Simulation summary

| formula | case | theory | result |
|---|---|---|---|
| Pca2₁ Hf0.5Zr0.5O2 with Al on 6.25% and W on 3.12% of the cation sites | 0 GPa, Zr15Hf14Al2WO64 quasirandom supercell, single configuration | r2SCAN+rVV10 | effective coordination number of W 5.7; mean bond length of W 1.936 Å |
| antipolar Pbca-Hf0.5Zr0.5O2 with 12.5% of the host cations replaced by aluminum and 6.25% by tungsten | 0 GPa, Hf13Zr13Al4W2O64 quasirandom supercell, single configuration | r2SCAN+rVV10 | effective coordination number of W 6.0; mean bond length of W 1.950 Å; effective coordination number of O 3.2; mean bond length of O 2.090 Å |